crystal, symmetry, theory, result
tetragonal BaGaAlS₄, P4/nbm, r²SCAN+rVV10, electron effective mass 0.41 m_e
PdCuAs, I4mm, r2SCAN, "electrons per atom (filled shells, As 4p) 3.6; band centre from the Fermi level (filled shells, As 4p) -4.43 eV"